Simulation summary

[DFT (r2SCAN)] SrLa8Zr7N16 in #166: volume = 15.1 Å³ per atom